Calculated properties

| Formula | Space group | Functional | Result |
|---|---|---|---|
| Nb6Zn7 | R-3m | r2SCAN meta-GGA | Nb phonon band center 168 cm⁻¹; Zn phonon band center 179 cm⁻¹ |
| Sr6YMn(BO3)6 | P-1, triclinic | r2SCAN+U | Sr phonon band center 136 cm⁻¹; Y phonon band center 185 cm⁻¹; Mn phonon band center 283 cm⁻¹; B phonon band center 896 cm⁻¹; O phonon band center 465 cm⁻¹ |
| MoTeO$_{6}$ | R$\bar{3}$ | r2SCAN meta-GGA | Mo phonon band center 272 cm⁻¹; Te phonon band center 248 cm⁻¹; O phonon band center 449 cm⁻¹ |
| hexagonal WC | P$\bar{6}$m2 | r2SCAN meta-GGA | W phonon band center 211 cm⁻¹; C phonon band center 638 cm⁻¹ |
| Ca$_{2}$RhZrO$_{6}$ | P2$_{1}$/c | r2SCAN meta-GGA | Ca phonon band center 199 cm⁻¹; Rh phonon band center 267 cm⁻¹; Zr phonon band center 218 cm⁻¹; O phonon band center 401 cm⁻¹ |
| ZrSn$_{2}$Se$_{4}$ | Pbam | r2SCAN+rVV10 | Zr phonon band center 136 cm⁻¹; Sn phonon band center 93 cm⁻¹; Se phonon band center 135 cm⁻¹ |
| Ba2ZnIrO6 | Fm-3m | r2SCAN meta-GGA | Ba phonon band center 110 cm⁻¹; Zn phonon band center 156 cm⁻¹; Ir phonon band center 201 cm⁻¹; O phonon band center 382 cm⁻¹ |
| Y$_{2}$TeS$_{2}$ | Immm | r2SCAN+rVV10 | Y phonon band center 144 cm⁻¹; Te phonon band center 89 cm⁻¹; S phonon band center 235 cm⁻¹ |